GGA-PBEsol run on Ni2TiLaGe2(11-20) surface (P-3m1, No. 164), 4.1 Å thin film finished: work function = 3.9 eV
r²SCAN run on VTi2HfSe8, chlorine incorporated on the selenium sublattice (Cl_{Se}) (next to 1 Hf and 2 Ti) in a sheet, 1/16 substitution (remark: doubtful: the k-mesh, or the interpolation on it, may be too coarse) finished: work function = 5.8 eV
HSE run on Sc7Y3(010) surface (C2/m, No. 12), 4.7 Å thin film finished: work function = 2.6 eV
GGA-PBEsol run on GaInPSb(100) surface (Pmm2, No. 25), 6.3 Å thin film (remark: doubtful) finished: work function = 4.6 eV
HSE run on ZnAu2Y3, (110)-oriented film, ≈13 Å thick, Au → Li substitution at the outermost Au sites finished: work function = 3.5 eV
r2SCAN+D3(BJ) run on W4NbS10 (Cm, No. 8), nanosheet, layer count 2 finished: work function = 5.9 eV
HSE run on Pt4HfS2Se8, antimony incorporated on the selenium sublattice (Sb_{Se}) (site 6 of 8) in a sheet, 1/16 substitution (remark: doubtful) finished: work function = 5.8 eV
r²SCAN run on K2N2F(010) surface (C2/m, No. 12), 5.7 Å thin film finished: work function = 1.2 eV